{"compound": "triclinic LiAgIn4Se6I2", "space_group": "P1", "method": "PBEsol", "ΔH_mix relative to AgIn2Se3I (Cm) and LiIn2Se3I (Cm) [meV atom⁻¹]": -0.388}